Within DFT (r2SCAN), Au₆LiAg (space group Cmmm, no. 65) (+1.5% axial strain in the [010] direction) is found to have an a-axis lattice constant of 5.688 Å, a cell parameter along the b axis of 8.385 Å, a unit-cell edge length c of 5.711 Å, a theoretical density of 15.81 g/cm3, an average nearest-neighbour interatomic distance of 2.829 Å and a minimum first-shell distance around Ag of 2.844 Å. Pt4Ni (space group C2/m) was studied in DFT (PBEsol), where its a-axis lattice constant equals 4.734 Å, its cell parameter along the b axis equals 2.728 Å, its unit-cell edge length c equals 11.15 Å, its theoretical density equals 19.54 g/cm3, its average nearest-neighbour interatomic distance equals 2.632 Å and its average bond length from Ni to its 12 closest atoms equals 2.650 Å. ZrNi₄Ag (space group F4̄3m, no. 216) was studied in DFT (r2SCAN), where its a-axis lattice constant equals 6.777 Å, its theoretical density equals 9.257 g/cm3, its average nearest-neighbour interatomic distance equals 2.526 Å, its minimum first-shell distance around Ni equals 2.384 Å and its distance from Ni to its farthest first-shell neighbor equals 2.408 Å. Experiment gives RhBi (P63/mmc) a = 4.094, c = 5.663 Å (B8_1 (NiAs type)) and a density of 12.65 g/cm³ (pycnometric). Within DFT (PBEsol), NiAs-type RhBi is found to have an a-axis lattice constant of 4.114 Å, a unit-cell edge length c of 5.634 Å, a theoretical density of 12.55 g/cm3 and an average nearest-neighbour interatomic distance of 2.761 Å.